{"formula": "ReO3-type WO₃", "xc": "HSE06 hybrid DFT", "remark": "doubtful", "electron effective mass [mₑ]": 0.26, "expt.": "WO3 (P21/c): electron mass = 0.9 m_e (298 K, approximate value)"}
{"formula": "TaMo", "sg": "Fd-3m", "xc": "DFT (PBEsol)", "bulk elastic modulus [GPa]": 244}
{"formula": "cubic U₃ReO₁₂", "sg": "No. 229", "case": "+2.25% biaxial strain in the (110) plane", "xc": "HSE06 hybrid DFT", "net spin moment [μ_B/atom]": 0.06}
{"formula": "tetragonal MnFe₂Cd", "sg": "No. 123", "xc": "PET-OMat-S (machine-learned potential)", "bulk elastic modulus [GPa]": 93}
{"formula": "Sr2Zr3O8", "sg": "C2/m", "case": "at 8 GPa", "xc": "RS-DDH", "calculated Eg (direct) [eV]": 6.738}
{"formula": "triclinic C₂₀H₁₀N₄S₂", "sg": "No. 2", "xc": "SevenNet-0 (machine-learned potential)", "remark": "doubtful: it includes the strain energy of another functional's geometry", "formation energy [eV per atom]": 0.02}
{"formula": "rhombohedral AsCl₃", "sg": "No. 148", "xc": "rev-vdW-DF2", "lowest optical phonon frequency at Γ (imaginary shown as negative) [cm⁻¹]": 52.87}
{"formula": "TiNbMoAl2", "sg": "P-1", "case": "+1% uniaxial strain along [001]", "xc": "r2SCAN meta-GGA", "lattice constant a [angstrom]": 5.274, "lattice constant b [angstrom]": 5.279, "c-axis lattice parameter [angstrom]": 6.975, "crystal density [g cm⁻³]": 5.969, "average nearest-neighbor distance [angstrom]": 2.663, "minimum distance from Al to its nearest neighbors [angstrom]": 2.629}
{"formula": "monoclinic Ag₂ZnSiO₄", "sg": "No. 7", "case": "-1.6% biaxial strain in the (001) plane", "xc": "DFT (PBEsol)", "E_strained − E_unstrained [meV atom⁻¹]": 2.360, "average of the two in-plane principal stresses (tension taken as positive) [GPa]": -1.695}
{"formula": "trigonal Ta₂VSiC₄", "sg": "No. 156", "xc": "PBEsol+DMFT", "largest long-lived d-shell local moment in the paramagnetic state [μ_B]": 0.106, "maximum instantaneous local moment of a d shell [μ_B]": 1.687, "mass enhancement m*/m": 1.067}
{"formula": "triclinic C₁₄H₁₆Cl₂N₂O₆", "sg": "No. 2", "case": "at 2 GPa", "xc": "r²SCAN+D3(BJ)", "calculated Eg (direct) [eV]": 1.612}
{"formula": "FeCu2", "sg": "P21/m", "xc": "DFT (PBEsol)", "remark": "not the ground state", "lattice constant a [angstrom]": 3.622, "lattice constant b [angstrom]": 3.581, "c-axis lattice parameter [angstrom]": 5.554, "crystal density [g cm⁻³]": 8.917, "average nearest-neighbor distance [angstrom]": 2.487, "conventional unit-cell parameter β [deg]": 109.0}
{"formula": "Cu", "case": "+3% uniaxial strain along [001]", "xc": "HLE17", "density of states N(E) averaged over approximately EF ± 0.2 eV [states/eV per atom]": 0.252, "average electron speed at the Fermi level [10⁵ m/s]": 13.12}
{"formula": "monoclinic C₂₄H₁₆", "sg": "No. 4", "xc": "DFT-LDA", "electron effective mass [mₑ]": 3.57}
{"formula": "triclinic PdNiSn₆", "sg": "No. 2", "xc": "HSE06 hybrid DFT", "formation energy [eV per atom]": -0.12}
{"formula": "tetragonal V₅Mo₃", "sg": "No. 123", "xc": "DFT (PBEsol)", "atomic volume [A^3/atom]": 13.8}
{"formula": "Sn7Si2C3", "sg": "P3m1", "case": "at 4 GPa", "xc": "OFR2", "density of states N(E) averaged over approximately EF ± 0.4 eV [states/eV per atom]": 0.376}
{"formula": "trigonal Al₂B₂P₃As", "sg": "No. 156", "xc": "DFT (PBEsol)", "density of states N(E) averaged over approximately EF ± 0.2 eV [states/eV per atom]": 0.085, "G_VRH [GPa]": 53.86, "aggregate Young's modulus Y (VRH) [GPa]": 137.3, "elastic constant C11 [GPa]": 166.2, "elastic constant C12 [GPa]": 61.12, "elastic constant C13 [GPa]": 47.13}
{"formula": "orthorhombic Ni₅Ge", "sg": "No. 67", "case": "spins ferromagnetic", "xc": "optPBE-vdW", "calculated band gap [eV]": 0.00}
{"formula": "orthorhombic ordered SnZnTe₀.₇₅Se₁.₂₅", "sg": "No. 35", "case": "Cmm2 order with 58% unlike pairs", "xc": "BEEF-vdW", "remark": "doubtful: it includes the strain energy of another functional's geometry", "formation energy [eV per atom]": -0.37}
{"formula": "monoclinic Ta₂Nb₉", "sg": "No. 12", "case": "+4.5% uniaxial strain along [001]", "xc": "SCAN+rVV10", "density of states N(E) averaged over approximately EF ± 0.4 eV [states/eV per atom]": 1.333}
{"formula": "Hf3Si2", "sg": "P4/mbm", "xc": "N12", "density of states N(E) averaged over approximately EF ± 0.2 eV [states/eV per atom]": 0.676}
{"formula": "tetragonal HfMnRhNi", "sg": "No. 111", "xc": "PET-OMat-S (machine-learned potential)", "remark": "without LO-TO splitting", "maximum zone-center phonon frequency (no LO-TO splitting) [cm⁻¹]": 234}
{"formula": "tetragonal CuAl₈", "sg": "No. 139", "case": "+1% biaxial strain in the (001) plane", "xc": "EAM (force field)", "E_strained − E_unstrained [meV atom⁻¹]": 0.747, "average of the two in-plane principal stresses (tension taken as positive) [GPa]": 0.779}